According to r2SCAN meta-GGA, crystalline TiN deposited on amorphous Al2O3 (remark: a learned potential made the glass; this method failed its lab check) has an effective work function of 3.472 eV.
According to r2SCAN meta-GGA, crystalline Re on amorphous HfO2 (remark: a learned potential made the glass; this method failed its lab check) has an effective work function of 4.432 eV.
At the r2SCAN meta-GGA level, Zr3Rh on amorphous HfSiO4 (remark: a learned potential made the glass; this method failed a lab check: effective work function on HfO₂) shows an effective work function of 3.929 eV.
According to r2SCAN meta-GGA, largely disordered Hf3Pt deposited on amorphous ZrO2, with 4.5 O/nm² at the interface (remark: a learned potential made the glass; this method failed its lab check) has an effective work function of 3.760 eV.
According to r2SCAN meta-GGA, crystalline Nb3YC4 deposited on amorphous HfSiO4 (remark: a learned potential made the glass; this method failed its lab check) has an effective work function of 4.187 eV.
At the r2SCAN meta-GGA level, crystalline HfVN2 deposited on amorphous HfO2, with 7 O/nm² at the interface (remark: a learned potential made the glass; this method failed its lab check) shows an effective work function of 4.998 eV.
At the r2SCAN meta-GGA level, largely disordered LaTa deposited on amorphous ZrO2 (remark: a learned potential made the glass; this method failed its lab check) shows an effective work function of 3.602 eV.
At the r2SCAN meta-GGA level, crystalline Ru3Tc deposited on amorphous ZrO2, with 7 O/nm² at the interface (remark: a learned potential made the glass; this method failed its lab check) shows an effective work function of 5.247 eV.
According to r2SCAN meta-GGA, crystalline Cu deposited on amorphous ZrO2 (remark: a learned potential made the glass; this method failed its lab check) has an effective work function of 4.303 eV.
According to r2SCAN meta-GGA, crystalline MoTiN2 deposited on amorphous HfO2 (remark: a learned potential made the glass; this method failed its lab check) has an effective work function of 3.911 eV.
At the r2SCAN meta-GGA level, IrRu on amorphous HfSiO4 (remark: a learned potential made the glass; this method failed a lab check: effective work function on HfO₂) shows an effective work function of 4.768 eV.
According to r2SCAN meta-GGA, crystalline Ta3Tc deposited on amorphous HfO2, with 2 O/nm² at the interface (remark: a learned potential made the glass; this method failed its lab check) has an effective work function of 3.871 eV.
According to r2SCAN meta-GGA, largely disordered CdTi deposited on amorphous HfO2, with 7 O/nm² at the interface (remark: a learned potential made the glass; this method failed its lab check) has an effective work function of 4.005 eV.
According to r2SCAN meta-GGA, Cu3Mg on amorphous ZrO2 (remark: a learned potential made the glass; this method failed a lab check: effective work function on HfO₂) has an effective work function of 3.588 eV.
According to r2SCAN meta-GGA, largely disordered ReTl on amorphous ZrO2 with 7 O/nm² between them (remark: a learned potential made the glass; this method failed its lab check) has an effective work function of 4.718 eV.
According to r2SCAN meta-GGA, SnZr deposited on amorphous ZrO2 (remark: a learned potential made the glass; this method failed a lab check: effective work function on HfO₂) has an effective work function of 3.833 eV.
At the r2SCAN meta-GGA level, crystalline Pt3Ir on amorphous Al2O3 with 2 O/nm² between them (remark: a learned potential made the glass; this method failed its lab check) shows an effective work function of 6.012 eV.
At the r2SCAN meta-GGA level, largely disordered Zn deposited on amorphous ZrO2, with 4.5 O/nm² at the interface (remark: a learned potential made the glass; this method failed its lab check) shows an effective work function of 4.464 eV.
At the r2SCAN meta-GGA level, V deposited on amorphous HfSiO4 (remark: a learned potential made the glass; this method failed a lab check: effective work function on HfO₂) shows an effective work function of 4.165 eV.
According to r2SCAN meta-GGA, Tl3Ni deposited on amorphous Al2O3 (remark: a learned potential made the glass; this method failed a lab check: effective work function on HfO₂) has an effective work function of 3.868 eV.
According to r2SCAN meta-GGA, Al3Ni deposited on amorphous Al2O3 (remark: a learned potential made the glass; this method failed a lab check: effective work function on HfO₂) has an effective work function of 3.675 eV.
According to r2SCAN meta-GGA, Cu3Hf on amorphous HfO2 (remark: a learned potential made the glass; this method failed a lab check: effective work function on HfO₂) has an effective work function of 3.750 eV.
According to r2SCAN meta-GGA, CoY deposited on amorphous SiO2 (remark: a learned potential made the glass) has an effective work function of 3.057 eV and a separated-electrode WF of 2.857 eV.
According to r2SCAN meta-GGA, Pb3Al deposited on amorphous HfO2 (remark: a learned potential made the glass; this method failed a lab check: effective work function on HfO₂) has an effective work function of 3.748 eV.